{"formula": "bare (1-102)-oriented α-Al₂O₃ substrate", "case": "ordered monolayer of the phosphonic acid C18H39O3P (R-PO(OH)2 → RPO3H* + H*, R = octadecyl, H* on a surface anion), 2.74 molecules per nm², 2 per cell", "xc": "optB88-vdW on rev-vdW-DF2 geometries", "remark": "this kind of calculation missed its lab check; such changes were mostly too negative; protons moved, so the layer isn't quite the equation's product", "work function shift relative to the uncoated surface, from the vacuum potential step in the absence of band bending [eV]": -0.31}
{"formula": "bare Ta(110) surface", "case": "ordered monolayer of the alkyne C14H26 (R-C≡CH → RCC* + ½ H2, R = dodecyl), 4.35 molecules per nm², 1 per cell", "xc": "rev-vdW-DF2", "remark": "this kind of calculation missed its lab check; such changes were mostly too negative", "work function change upon coating [eV]": -0.94}